tetragonal Hg5S2Te3 [I-4m2]
functional: LDA
remark: without LO-TO splitting
maximum zone-center phonon frequency (no LO-TO splitting): 237 1/cm

tetragonal YScPt2 [P4/mmm]
functional: vdW-DF2
mean density of states in a window of roughly ±0.4 eV centred on EF: 0.635 states/eV per atom

Cs2OsCl4Br2 [I4/mmm], neutral Cl-on-Br antisite, 36-atom cell
functional: r²SCAN
remark: doubtful: the cells may differ in a second way, such as a distortion that only some of them made, so their differences needn't come from the stated change
mean density of states in a window of roughly ±0.4 eV centred on EF: 0.334 states/eV per atom
spin polarisation in the vicinity of the Fermi level: -97.99 %

orthorhombic WIr2Rh [Amm2], neutral point defect W_{Rh}, supercell of 32 atoms
functional: HISS
mean density of states in a window of roughly ±0.4 eV centred on EF: 0.402 states/eV per atom

monoclinic SrCaI4 [P2/m], point defect Te_{I} (next to 1 Ca and 2 Sr), site fraction 1/16
functional: rVV10
total spin magnetic moment of the cell: 1 μB
maximum spin magnetic moment on a single atom: 0.536 μB

PtAu5 [Cmmm], (010) surface, 6.0 Å film
functional: GGA-PBEsol
WF: 5.3 eV

monoclinic TaNbCl6Br2 [C2]
functional: r2SCAN+D3(BJ)
incompressibility: 18 GPa

rhombohedral PtBi2Se [R-3m], (11-20) face, 4.0-Å-thick slab
functional: HISS
mean density of states in a window of roughly ±0.2 eV centred on EF: 0.210 states/eV per atom

rhombohedral Ga7P6As [R3], point defect Sn_{Ga} (site 3 of 3), site fraction 1/14
functional: r2SCAN+D3(BJ)
energy of substitution: 2.1 eV

tetragonal Ga2SSe2 [I41md]
functional: PBEsol+D3(BJ)
calculated largest eigenvalue gap in the neighborhood of the Fermi level: 1.752 eV
calculated E_LUMO − E_HOMO: 1.752 eV

ScTiIr, (001) film, about 8 Å thick (on the ordered crystal's own axes)
functional: HSE
mean density of states in a window of roughly ±0.2 eV centred on EF: 0.636 states/eV per atom

MgSnO2 [Ama2], (100) surface, 14.5 Å film
functional: optB86b-vdW
calculated band gap: 2.0 eV